First-principles data

Calculations on monoclinic TiHfGe₂Si₂ (C2) with r²SCAN yield an enthalpy of formation of -0.42 eV atom⁻¹.
Calculations on tetragonal AlZnCuIr (I4̄m2) with DFT-LDA yield an enthalpy of formation of -0.39 eV atom⁻¹.
Calculations on Zn2CdO3 (Immm) with RPA@r2SCAN yield an enthalpy of formation of -1.47 eV atom⁻¹.
With r²SCAN, we obtain for Y3AlN (Pm-3m) an enthalpy of formation of -1.08 eV atom⁻¹.
With AM05, we obtain for tetragonal Mo₈SiGe₃ (P422) an enthalpy of formation of -0.11 eV atom⁻¹.
Calculations on tetragonal GaAgSr₂ (P4/mmm) with DFT-LDA yield an enthalpy of formation of -0.30 eV atom⁻¹.
With GGA-PBEsol, we obtain for cubic WBiBaKO₆ (F4̄3m) an enthalpy of formation of -2.19 eV atom⁻¹.
With RPA@r2SCAN, we obtain for tetragonal Sr₂SiGeN₄ (I4̄) an enthalpy of formation of -0.96 eV atom⁻¹.